First-principles data

When the (001) facet of monoclinic beryllium diphosphide [P21/c] (d_slab = 10.3 Å) is calculated with HLE17, the conduction band minimum below the vacuum level is 5.91 eV.